Within DFT (r2SCAN), cubic calcium fluoride (Fm-3m, No. 225) (CaF2 prototype, tensile axis ∥ [110], all other σij = 0) (remark: past the first instability in r2SCAN) is found to have an energy relative to the unstrained structure at 27.5% tensile strain of 194.0 meV/atom, an energy relative to the unstrained structure at 30% tensile strain of 218.4 meV/atom and an energy relative to the unstrained structure at 32.5% tensile strain of 242.4 meV/atom.

Within DFT (r2SCAN), rhombohedral lithium tantalate (R3c, No. 161) (LiNbO3-type phase, uniaxially strained normal to (10-10), no Poisson relaxation) is found to have an energy relative to the unstrained structure at 9% tensile strain of 48.1 meV/atom, an energy relative to the unstrained structure at 9.4% tensile strain of 51.4 meV/atom, an energy relative to the unstrained structure at 9.8% tensile strain of 54.6 meV/atom, an energy relative to the unstrained structure at 10.5% tensile strain of 60.9 meV/atom and an energy relative to the unstrained structure at 12% tensile strain of 73.1 meV/atom.

cubic silicon (Fd-3m, No. 227) (under uniaxial tension along [211], all other stress components relaxed) was studied in DFT (r2SCAN), where its energy relative to the unstrained structure at 1% tensile strain equals 1.1 meV/atom, its energy relative to the unstrained structure at 2.5% tensile strain equals 6.7 meV/atom, its energy relative to the unstrained structure at 5% tensile strain equals 26.2 meV/atom, its energy relative to the unstrained structure at 7.5% tensile strain equals 57.4 meV/atom, its energy relative to the unstrained structure at 10% tensile strain equals 99.0 meV/atom and its energy relative to the unstrained structure at 12.5% tensile strain equals 149.4 meV/atom.

Within DFT (r2SCAN), tetragonal indium (I4/mmm, No. 139) (body-centred tetragonal structure, in tension along [001], other stresses relaxed) (remark: in r2SCAN the structure is unstable, or nearly so, even before it's strained) is found to have an energy relative to the unstrained structure at 1% tensile strain of 0.1 meV/atom, an energy relative to the unstrained structure at 2.5% tensile strain of 0.6 meV/atom, an energy relative to the unstrained structure at 5% tensile strain of 2.8 meV/atom, an energy relative to the unstrained structure at 7.5% tensile strain of 6.6 meV/atom, an energy relative to the unstrained structure at 10% tensile strain of 12.0 meV/atom and an energy relative to the unstrained structure at 12.5% tensile strain of 19.3 meV/atom.

Within DFT (r2SCAN), cubic germanium (Fd-3m, No. 227) (compressed along the [110] axis, cell otherwise free to relax) is found to have an E_strain at 12% compressive strain of 173.1 meV/atom, an E_strain at 14% compressive strain of 238.1 meV/atom, an E_strain at 15% compressive strain of 273.2 meV/atom, an E_strain at 15.5% compressive strain of 290.8 meV/atom and an E_strain at 16% compressive strain of 307.2 meV/atom.

Within DFT (r2SCAN), an ordered alloy with B substituting for 1 of 8 Al atoms in aluminum nitride (P6_3mc, No. 186) (wurtzite, charge-neutral Al7BN8 supercell, space group P3m1, (10-10)[-12-10] shear, other stress components relaxed) is found to have a stored elastic energy under 12.6% shear deformation of 63.5 meV/atom.

cubic titanium nitride (Fm-3m, No. 225) (biaxial tension, εxx = εyy, σzz = 0, z ⊥ (110)) was studied in DFT (r2SCAN) (remark: run without spin, though a magnetic state lies lower at the highest stress), where its elastic strain energy per atom under a biaxial strain of 0.8% equals 2.4 meV/atom, its elastic strain energy per atom under a biaxial strain of 2% equals 14.5 meV/atom, its elastic strain energy per atom under a biaxial strain of 4% equals 54.8 meV/atom, its elastic strain energy per atom under a biaxial strain of 6% equals 117.5 meV/atom and its elastic strain energy per atom under a biaxial strain of 8% equals 200.2 meV/atom.

tetragonal molybdenum disilicide (I4/mmm, No. 139) (C11b, compression ∥ [100], all other σij = 0) was studied in DFT (r2SCAN) (remark: past the first instability in r2SCAN), where its E_strain at 17% compressive strain equals 476.2 meV/atom and its E_strain at 18% compressive strain equals 493.0 meV/atom.

Within DFT (r2SCAN), BN (F-43m) (in tension along [110], other stresses relaxed) is found to have an energy relative to the unstrained structure at 1% tensile strain of 1.6 meV/atom, an energy relative to the unstrained structure at 2.5% tensile strain of 9.9 meV/atom, an energy relative to the unstrained structure at 5% tensile strain of 37.6 meV/atom, an energy relative to the unstrained structure at 7.5% tensile strain of 79.6 meV/atom, an energy relative to the unstrained structure at 10% tensile strain of 133.1 meV/atom and an energy relative to the unstrained structure at 12.5% tensile strain of 195.4 meV/atom.

An ordered alloy with Al substituting for 1 of 4 Ga atoms in gallium nitride (P6_3mc, No. 186) (B4 parent lattice, cell formula Ga3AlN4, cell symmetry P3m1, total charge 0, complete (0001) planes of Al, [0001] tensile test under uniaxial stress conditions) was studied in DFT (r2SCAN), where its energy relative to the unstrained structure at 14% tensile strain equals 212.1 meV/atom, its energy relative to the unstrained structure at 14.5% tensile strain equals 224.1 meV/atom, its energy relative to the unstrained structure at 15% tensile strain equals 235.9 meV/atom, its energy relative to the unstrained structure at 15.6% tensile strain equals 250.9 meV/atom, its energy relative to the unstrained structure at 16.2% tensile strain equals 265.8 meV/atom and its energy relative to the unstrained structure at 17.5% tensile strain equals 293.8 meV/atom.

Within DFT (r2SCAN), TaN (P-6m2) (WC-type structure, in hydrostatic tension) (remark: past the first instability in r2SCAN) is found to have a stored elastic energy at 12% mean normal strain of 1074.8 meV/atom, a stored elastic energy at 14% mean normal strain of 1377.8 meV/atom, a stored elastic energy at 16% mean normal strain of 1695.6 meV/atom, a stored elastic energy at 18% mean normal strain of 2023.5 meV/atom and a stored elastic energy at 20% mean normal strain of 2356.7 meV/atom.

CdTe (F-43m) (in shear on (111) along [11-2], other stresses relaxed) was studied in DFT (r2SCAN), where its stored elastic energy under 42% shear deformation equals 121.9 meV/atom, its stored elastic energy under 45.5% shear deformation equals 137.3 meV/atom, its stored elastic energy under 49% shear deformation equals 152.9 meV/atom, its stored elastic energy under 51.3% shear deformation equals 162.7 meV/atom, its stored elastic energy under 52.5% shear deformation equals 168.3 meV/atom and its stored elastic energy under 54.2% shear deformation equals 175.7 meV/atom.

Within DFT (r2SCAN), cubic strontium titanate (Pm-3m, No. 221) (Pm-3m perovskite, shear plane (110), shear direction [001], all other stresses zero) (remark: in r2SCAN the structure is unstable, or nearly so, even before it's strained) is found to have a stored elastic energy under 21% shear deformation of 201.2 meV/atom, a stored elastic energy under 24.5% shear deformation of 273.6 meV/atom, a stored elastic energy under 28% shear deformation of 356.9 meV/atom, a stored elastic energy under 31.5% shear deformation of 449.8 meV/atom, a stored elastic energy under 35% shear deformation of 551.6 meV/atom and a stored elastic energy under 38.5% shear deformation of 658.7 meV/atom.

CoSi2 (Fm-3m) (fluorite-type structure, in biaxial tension in (100), equal strains in the plane, free along its normal) was studied in DFT (r2SCAN), where its elastic strain energy per atom under a biaxial strain of 0.8% equals 1.1 meV/atom, its elastic strain energy per atom under a biaxial strain of 2% equals 7.0 meV/atom, its elastic strain energy per atom under a biaxial strain of 4% equals 28.9 meV/atom, its elastic strain energy per atom under a biaxial strain of 6% equals 65.2 meV/atom, its elastic strain energy per atom under a biaxial strain of 8% equals 115.2 meV/atom and its elastic strain energy per atom under a biaxial strain of 10% equals 177.7 meV/atom.

cubic gallium arsenide (F-43m, No. 216) (pure shear stress on the (110) plane in the [001] direction) was studied in DFT (r2SCAN), where its stored elastic energy under 21% shear deformation equals 186.2 meV/atom, its stored elastic energy under 24.5% shear deformation equals 251.2 meV/atom, its stored elastic energy under 28% shear deformation equals 325.2 meV/atom, its stored elastic energy under 31.5% shear deformation equals 407.6 meV/atom, its stored elastic energy under 33.2% shear deformation equals 453.2 meV/atom and its stored elastic energy under 35% shear deformation equals 500.3 meV/atom.

Within DFT (r2SCAN), cubic rhodium (Fm-3m, No. 225) (biaxial tension, εxx = εyy, σzz = 0, z ⊥ (111)) (remark: run without spin, though a magnetic state lies lower at the highest stress; past the first instability in r2SCAN) is found to have an elastic strain energy per atom under a biaxial strain of 10% of 354.9 meV/atom, an elastic strain energy per atom under a biaxial strain of 12% of 471.4 meV/atom, an elastic strain energy per atom under a biaxial strain of 14% of 591.7 meV/atom and an elastic strain energy per atom under a biaxial strain of 16% of 711.1 meV/atom.

HfO2 (P21/c) (baddeleyite structure, axes a < b < c, β = 100°, in shear on (101) along [010], other stresses relaxed) was studied in DFT (r2SCAN), where its stored elastic energy under 1.4% shear deformation equals 0.7 meV/atom, its stored elastic energy under 3.5% shear deformation equals 4.6 meV/atom, its stored elastic energy under 7% shear deformation equals 18.1 meV/atom, its stored elastic energy under 10.5% shear deformation equals 39.6 meV/atom, its stored elastic energy under 14% shear deformation equals 67.4 meV/atom and its stored elastic energy under 15.8% shear deformation equals 82.8 meV/atom.

hexagonal zirconium diboride (P6/mmm, No. 191) (AlB2 structure, sheared on the (10-10) plane in the [-12-10] direction, all other stresses zero) was studied in DFT (r2SCAN), where its stored elastic energy under 19.2% shear deformation equals 264.8 meV/atom and its stored elastic energy under 21% shear deformation equals 296.9 meV/atom.

Within DFT (r2SCAN), cubic zirconium nitride (Fm-3m, No. 225) (pure shear stress on the (111) plane in the [11-2] direction) is found to have a stored elastic energy under 21% shear deformation of 272.2 meV/atom and a stored elastic energy under 24.5% shear deformation of 358.0 meV/atom.

Within DFT (r2SCAN), cubic niobium (Im-3m, No. 229) (under uniaxial tension along [100], all other stress components relaxed) (remark: past the first instability in r2SCAN) is found to have an energy relative to the unstrained structure at 20% tensile strain of 247.9 meV/atom.

cubic magnesium oxide (Fm-3m, No. 225) (under uniaxial tension along [110], all other stress components relaxed) was studied in DFT (r2SCAN) (remark: past the first instability in r2SCAN), where its energy relative to the unstrained structure at 32.5% tensile strain equals 482.1 meV/atom.

Within DFT (r2SCAN), cubic tungsten (Im-3m, No. 229) (pure shear stress on the (123) plane in the [11-1] direction) is found to have a stored elastic energy under 21% shear deformation of 286.4 meV/atom, a stored elastic energy under 22.5% shear deformation of 318.8 meV/atom, a stored elastic energy under 24.5% shear deformation of 359.8 meV/atom and a stored elastic energy under 28% shear deformation of 425.8 meV/atom.

An ordered alloy with Sc substituting for 1 of 8 In atoms in indium phosphide (F-43m, No. 216) (neutral In7ScP8 supercell, space group F-43m, uniaxial tension along [111], all other stress components relaxed) was studied in DFT (r2SCAN), where its energy relative to the unstrained structure at 15% tensile strain equals 158.2 meV/atom, its energy relative to the unstrained structure at 16.8% tensile strain equals 190.7 meV/atom, its energy relative to the unstrained structure at 17.5% tensile strain equals 204.4 meV/atom, its energy relative to the unstrained structure at 18.8% tensile strain equals 227.3 meV/atom and its energy relative to the unstrained structure at 20% tensile strain equals 248.9 meV/atom.

Cu (Fm-3m) (in compression along [111], other stresses relaxed) was studied in DFT (r2SCAN), where its E_strain at 0.8% compressive strain equals 0.6 meV/atom, its E_strain at 2% compressive strain equals 3.4 meV/atom, its E_strain at 4% compressive strain equals 13.9 meV/atom, its E_strain at 6% compressive strain equals 31.8 meV/atom, its E_strain at 8% compressive strain equals 57.2 meV/atom and its E_strain at 10% compressive strain equals 89.8 meV/atom.